First-principles data

HSE06+BSE run on YSH (P-6m2, no. 187), +1.6% biaxial strain in the (11-20) plane finished: refractive index at 589 nm with excitons = 2.995
DFT (r2SCAN) run on Cd2HfSnO6 (R3, no. 146) finished: lattice constant a = 5.535 Å, lattice constant c = 14.21 Å, density = 8.167 g/cm³, mean distance to the nearest neighbour = 2.085 Å, shortest distance from Cd to its first shell of neighbours = 2.214 Å, longest distance from Cd to its first shell of neighbours = 2.222 Å
DFT (PBEsol) run on Sn7Ge3Pb2 (P3m1) finished: formation energy = 0.10 eV per atom
DFT-LDA run on Y2CN2O2 (P-3m1, no. 164) (remark: doubtful: it includes the strain energy of another functional's geometry) finished: formation energy = -2.46 eV per atom